* HfW<sub>2</sub>C<sub>2</sub> (Immm): r2SCAN meta-GGA cell volume per atom 13 Å³ per atom
* Zr2TiV3O2 (Imm2): r2SCAN meta-GGA electronic density of states near the Fermi level (within about 0.4 eV) 0.803 states/eV per atom, ω<sub>max</sub>(Γ) of the simulation cell 510.7 cm^-1